Simulation summary

Within DFT-r2SCAN, orthorhombic AlMgON (space group Pca2_1) is found to have a volume per atom of 11.1 A^3/atom. Within r²SCAN+U, triclinic PtNiDyO4 (space group P-1) is found to have a volume per atom of 11.3 A^3/atom. Within DFT-r2SCAN, the (100) face of cubic ordered Mg0.5Zn0.5Mn (space group Fm-3m) is found to have a surface energy γ of 1.14 J/m^2. tetragonal Ni4Ta2Ca (space group I4/mmm) was studied in DFT-r2SCAN, where its volume per atom equals 15.3 A^3/atom.